Calculated properties

## AlGaNP (No. 160), (11-20) surface, t_film = 10.3 Å
DFT (PBEsol) results
E_vac − E_CBM: 4.4 eV

## S2Se4Sn3 (No. 2), isolated sheet, 1 monolayer
PBE+D3(BJ) results
cleavage energy Ecl: 0.3 J m⁻²

## MoTi (No. 65), neutral Mo vacancy, 32-atom cell, Mo-rich growth conditions
DFT (PBEsol) results
remark: doubtful: it includes the strain energy of another functional's geometry
energy of formation: 2.7 eV

## triclinic CaGe2O5, neutral Ge vacancy (site 3 of 3), supercell of 32 atoms
DFT (PBE) results
mean radial displacement of the defect's first coordination shell (positive outward): 0.173 angstrom
displacement d_max of the most displaced host atom: 0.580 angstrom

## Sb4SeTe5 (C2/m)
PBE+D3(BJ) results
remark: doubtful: the k-points may have missed a band edge, or a crossing of bands
calculated gap between the highest occupied and lowest unoccupied levels: 0.131 eV

## ferroelectric lithium tantalate, Pb atom occupying a Li lattice site, 1 out of 8
DFT (PBEsol) results
substitution energy: 4.6 eV

## SSeSn (No. 12), isolated sheet, number of layers: 3
PBE+D3(BJ) results
ionization potential: 6.1 eV

## CrPTi (No. 189), Nb atom occupying a Cr lattice site, 1 out of 9
PET-OMat-S (machine-learned potential) results
substitution energy: 0.7 eV